Simulation summary

Within DFT-HSE06, tetragonal CsTcO4 is found to have a volume of 22.0 Å³/atom.
Substitutional K on the Ba site (K_Ba) in Ba2NiO4 (I4/mmm) (25% K doping) was studied in DFT-HSE06 (remark: doubtful: the cell isn't fully relaxed), where its density of states within about 0.4 eV of the Fermi level equals 0.064 states/eV per atom, its spin polarisation near the Fermi level equals 66.68 %, its net spin moment of the cell equals 3 μB and its largest spin moment on one atom equals 1.071 μB.
A neutral vacant Mn site (Va_Mn) (site 2 of 2) in LiMnPO5 (P-1) (32-atom supercell) was studied in DFT-HSE06 (remark: doubtful: a reported test of magnetic order or of stability may not show what is said of it), where its net spin moment of the cell equals 1 μB.
Within DFT-HSE06, neutral antisite Zr on the Cu sublattice (Zr_Cu) in Zr2CuP (Amm2) (28-atom supercell) is found to have a density of states within about 0.4 eV of the Fermi level of 0.441 states/eV per atom.
Within HSE06+D3, ordered Sn0.6Ge0.4S0.4Se1.6 (Cm) is found to have a lattice constant a of 14.21 Å, a lattice constant b of 3.689 Å, a lattice constant c of 14.16 Å, a density of 5.357 g/cm³, a mean distance to the nearest neighbour of 2.558 Å and a β of the conventional cell of 91.27 °.
Within DFT-HSE06, substitutional Y on the Ba site (Y_Ba) in BaSc2ZrO6 (Pmn21) (1 in every 4 substituted) is found to have a substitution energy of 0.07 eV.
Within DFT-r2SCAN, neutral interstitial C (C_i) in YbRhIn5 (P4/mmm) (28-atom cell, chemical potentials of the pure elements) (remark: doubtful) is found to have a defect formation energy of 2.07 eV.
Within DFT-PBEsol, a (100) slab of VCr8 (I4/mmm) (slab thickness = 17.0 Å) (remark: doubtful: a missing or small moment may come from starting with too little spin, or none) is found to have a work function of 4.35 eV.
Within DFT-PBEsol, Ca2Rh4Sn3Sb (C222) is found to have a density of states within about 0.4 eV of the Fermi level of 0.508 states/eV per atom.
Substitutional Sb on the Al site (Sb_Al) (site 2 of 2) in D022 VAl3 (1 in every 27 substituted) was studied in AM05 (remark: doubtful: the average over energy may be far from the value at the Fermi level itself, and can even change the other way), where its density of states within about 0.4 eV of the Fermi level equals 0.474 states/eV per atom.
A (001) slab of Y2Pt2In3 (C2/m) (slab thickness = 20.3 Å) was studied in v2-sregTM, where its work function equals 4.05 eV.
Ag8SbAsP (C2) was studied in DFT (LDA), where its density of states within about 0.4 eV of the Fermi level equals 0.250 states/eV per atom.
A (101) slab of Nb4MoGe3 (I4/mcm) (slab thickness = 11.3 Å) was studied in HISS, where its theoretical band gap equals 0.00 eV.
Within r2SCAN+SOC, SmTl (Pm-3m) is found to have a net moment of 2.90 μB/atom.
The (100) surface of Na2CdGeO4 (I-4) (5.1 Å film) was studied in DFT-HSE06, where its electron affinity equals 2.65 eV.
A (10-10) slab of IrRh2NiAl4 (R-3m) (slab thickness = 6.0 Å) was studied in DFT-HSE06 (remark: doubtful: it includes the strain energy of another functional's geometry), where its surface energy equals 2.12 J/m2.